Q: What does PBEsol ΔSCF on r2SCAN+rVV10 geometries give for a surface Ru atom (bonded to 9 Ru, and to Si of the adsorbate; level with the adsorbate-free surface's top heavy atom; one of 3 alike) beside reacted SiBr4 (split into BrSi (on Ru) and 3 × Br (on Ru)) on pristine ruthenium (0001) substrate (surface coverage 0.99 nm⁻²) (remark: its lab check passed, but had no case like this; other products may be lower)?
A: The binding energy of the Ru 3d5/2 photoemission line (zero at the Fermi level, calibrated using one measured line) is 279.61 eV and the XPS chemical shift of Ru 3d5/2 from the substrate component is -0.38 eV.